Calculated properties

We ran rev-vdW-DF2 on HfPt2SSe5 [P3m1] and found that its calculated band gap is 0.0 eV.